Formula & Case & Functional & Remark & Result \\
\hline
CH$_3$OH* → CH$_2$OH* + H* on the Si-terminated NiSi$_2$(111) surface & - & RPBE//rev-vdW-DF2 & - & E$_a$ from the adsorbed reactant 1.70 eV; E$_{TS}$ relative to the gas-phase reactant 1.73 eV \\
the reaction CH2* → CH* + H* on N-terminated ε-TaN(10-11) & - & harmonic transition-state theory on optB88-vdW//rev-vdW-DF2 & the same calculation in rev-vdW-DF2 missed its lab check on barriers & log10 of the forward rate coefficient in s⁻¹ at 200 °C 9.7; log10 of the forward rate coefficient in s⁻¹ at 300 °C 10.3; log10 of the forward rate coefficient in s⁻¹ at 400 °C 10.7; log10 of the reverse reaction rate per site in s⁻¹ at unit coverages and 300 °C 3.3 \\
the reaction CH3NH2* → CH3* + NH2* on Hf/N-terminated HfN(100) & - & harmonic transition-state theory on rev-vdW-DF2 & this method missed its lab check on barriers; the program warned about an electronic state & log10 of the forward rate coefficient in s⁻¹ at 200 °C -1.5; log10 of the forward rate coefficient in s⁻¹ at 300 °C 1.1; log10 of the forward rate coefficient in s⁻¹ at 400 °C 3.0; log10 of the reverse reaction rate per site in s⁻¹ at unit coverages and 300 °C -9.3; log10 of the reaction probability per incident gas molecule at 300 °C -5.3 \\
F on O's site in amorphous InGaZnO4 of low density (5.24 g/cm³) & at an O site originally bonded to Zn at 2.02 Å, Zn at 2.04 Å, In at 2.22 Å, In at 2.23 Å & HSE06 (relaxed in HSE06) & a learned potential made the glass; not checked against measurements; one site in one model & incorporation energy of ½F$_2$ into the O vacancy (initial charge 0, final charge +1, Fermi energy at the CBM, negative if exothermic) -4.74 eV; incorporation energy of ½F$_2$ into the O vacancy (initial charge +2, final charge +1, Fermi energy at the CBM, negative if exothermic) -5.00 eV \\